Computed values

lanthanum scandium oxide La3Sc5O12 (space group Ia-3d), 300 K by DFT-r2SCAN -> median free path of the heat carriers 79 nm, median group speed of heat-conducting phonon modes 3.3 km s⁻¹, thermal-conductivity-weighted median phonon lifetime 20 ps
ordered ZnSe0.8S0.2 (space group P3m1) by DFT-r2SCAN (remark: signs depend on the cell's orientation) -> SHG coefficient d33 -21.6 pm/V, SHG coefficient d31 8.08 pm/V, SHG coefficient d22 -0.64 pm/V
YCuOSe (space group P4/nmm) by DFT-r2SCAN -> hole Fröhlich mass 1.1 m0, electron Fröhlich mass 0.28 m0
palladium(II) bromide (PdBr2) (space group C2/c) by r²SCAN + spin-orbit coupling (remark: The undoped crystal's own electrons and holes change the coefficient by 10 μV/K or more up to 10¹⁸ per cm³ at 600 K and up to 10¹⁹ at 900 K, and the second set's often at heavier doping and lower temperature too. Those values, of which some even have their sign reversed, hang on the gap, and on giving electrons and holes the same relaxation time. r2SCAN usually makes a gap too narrow. HSE06 gives these bands a gap of 1.84 eV) -> intrinsic Seebeck coefficient along the direction of highest electrical conductivity at 600 K -589 μV K⁻¹, intrinsic Seebeck coefficient along the direction of highest electrical conductivity at 900 K -438 μV K⁻¹, intrinsic Seebeck coefficient along the second most conductive axis at 600 K -535 μV K⁻¹, intrinsic Seebeck coefficient along the second most conductive axis at 900 K -432 μV K⁻¹, intrinsic Seebeck coefficient along the least conductive principal axis at 600 K 359 μV K⁻¹, intrinsic Seebeck coefficient along the least conductive principal axis at 900 K 190 μV K⁻¹
calcium orthoborate (Ca3(BO3)2) (space group R-3c), negative charge carriers (e⁻) by r²SCAN + spin-orbit coupling -> peak thermoelectric power factor per relaxation time at 300 K 3.2 ×10¹⁰ W/(m K² s), peak thermoelectric power factor per relaxation time at 600 K 8.6 ×10¹⁰ W/(m K² s), peak thermoelectric power factor per relaxation time at 900 K 16 ×10¹⁰ W/(m K² s)
ZrGeF6 (space group P2/c), positive charge carriers (holes) by r²SCAN + spin-orbit coupling -> thermopower S with 1e+18 carriers/cm³ at 900 K 796 μV K⁻¹, thermopower S with 1e+19 carriers/cm³ at 900 K 598 μV K⁻¹, thermopower S with 1e+20 carriers/cm³ at 900 K 400 μV K⁻¹, thermopower S with 1e+21 carriers/cm³ at 900 K 205 μV K⁻¹
bismuth telluride Bi8Te3 (space group R-3m) by r²SCAN+rVV10 (remark: without LO-TO splitting) -> top zone-centre optical mode 135 cm^-1
Ca10(O2)(PO4)6 (space group P-3) by DFT-r2SCAN (remark: without LO-TO splitting) -> top zone-centre optical mode 1138 cm^-1
Ba2SrCaSe4 (space group P2/m), electrons by r²SCAN + spin-orbit coupling -> thermopower S with 1e+18 carriers/cm³ at 900 K -640 μV K⁻¹, thermopower S with 1e+19 carriers/cm³ at 900 K -443 μV K⁻¹, thermopower S with 1e+20 carriers/cm³ at 900 K -250 μV K⁻¹, thermopower S with 1e+21 carriers/cm³ at 900 K -92 μV K⁻¹
copper tantalum oxide Cu3Ta7O19 (space group P6_3/m) by r²SCAN + spin-orbit coupling (remark: The undoped crystal's own electrons and holes change the coefficient by 10 μV/K or more up to 10¹⁸ per cm³ at 900 K, and the second set's often at heavier doping and lower temperature too. Those values hang on the gap, and on giving electrons and holes the same relaxation time. r2SCAN usually makes a gap too narrow. In the DFT code and without spin-orbit coupling, HSE06 gives these bands a gap of 2.45 eV) -> undoped Seebeck coefficient at 900 K in the density-of-states scattering model -751 μV K⁻¹
ScSeS (space group C2/m) by DFT-r2SCAN -> cv at 298 K 0.442 J g⁻¹ K⁻¹
calcium bismuth telluride Ca4Bi2Te (space group I-42d), 600 K by r²SCAN+rVV10 -> median free path of the heat carriers 13 nm, median group speed of heat-conducting phonon modes 1.9 km s⁻¹, thermal-conductivity-weighted median phonon lifetime 5.8 ps
intermetallic Sc4RuPd3 (space group P4/mmm) by DFT-r2SCAN -> unscreened plasma frequency 5.5 eV, root mean square electron velocity on the Fermi surface 0.66 ×10⁶ m/s, Fermi-level density of states g(EF) summed over spin 0.45 per eV per atom, total e–ph coupling constant 0.22, transport EPC parameter 0.27, phonon energy at which the cumulative transport electron-phonon coupling reaches half its total 10 meV
2H-niobium disulfide by r²SCAN+rVV10 -> pressure coefficient of the highest-frequency mode 5.7 cm-1/GPa, −∂ln ν/∂ln V for the topmost phonon mode 0.52, smallest Gruneisen parameter of phonon modes at 50 cm-1 and above 0.11, modulus of volume elasticity 37 GPa [lab value: NbS2 (phase not stated): bulk modulus 57 GPa]
rubidium barium bismuth oxide RbBa2BiO5 (space group Immm), 300 K by DFT-r2SCAN -> κL along a in a single 100 nm grain 2.0 W/(m K), intragrain lattice thermal conductivity along b for a grain size of 100 nm 1.3 W/(m K), grain-interior phonon thermal conductivity parallel to c at 100 nm grain size 1.2 W/(m K)
GaMoSbO6 (space group P4_2nm) by r²SCAN and HSE06 -> 11 component of the elastic stiffness tensor in Voigt notation 288 GPa, 12 component of the elastic stiffness tensor in Voigt notation 191 GPa, 13 component of the elastic stiffness tensor in Voigt notation 161 GPa, 33 component of the elastic stiffness tensor in Voigt notation 451 GPa, 44 component of the elastic stiffness tensor in Voigt notation 88.6 GPa, 66 component of the elastic stiffness tensor in Voigt notation 206 GPa